Calculated properties

Formula	Case	Functional	Remark	Principal ¹³C hyperfine value (smallest in size) [MHz]	Principal ¹³C hyperfine value (middle in size) [MHz]	Principal ¹³C hyperfine value (largest in size) [MHz]	Core-polarization part of the isotropic ¹³C hyperfine coupling [MHz]
4H-SiC	pair made of Cl incorporated on the C sublattice and P incorporated on the C sublattice, 4H polytype, charge -1, spin 1/2, on the hexagonal site of C and the quasi-cubic site of C, about C1 symmetry, nucleus: C with 4 Si at 1.86 to 1.89 Å, 4.42 Å from the atom with the most spin	DFT-HSE06	probably depends on the cell's size	23.3	23.5	25.8	-0.10
cubic diamond (C)	pair made of a Mg substitutional and an O substitutional, charge 0, spin 1, about Cs symmetry, nucleus: C with 3 C at 1.48 to 1.51 Å and 1 Mg at 1.83 Å, 3.23 Å from the atom with the most spin, mean of 2 alike	DFT-HSE06	the ground state is unsure	3.46	3.83	25.7	-8.36